DFT results

r²SCAN predicts that a Zn atom (bonded to 3 O and 1 H; to 3 O without the defect; 1.87 Å from the defect) at interstitial H (charge -1; as H on metal; nearest metals In at 1.9 Å, Zn at 1.9 Å, In at 2.3 Å, Ga at 3.1 Å and In at 3.3 Å) in amorphous InGaZnO4 with a low mass density of 4.75 g cm⁻³ (remark: not checked against measurements; a learned potential made the glass; usually not the lowest form at this charge; includes a lasting rearrangement of the glass; without the cell's charged background, about 0.2 eV higher per unit of positive charge; with the core hole its sign may differ) has a ΔE_B(Zn 1s, initial state) with respect to the pristine-film Zn average of 0.22 eV and a change in the atom's initial-state Zn 1s binding energy on introducing the defect of -0.60 eV.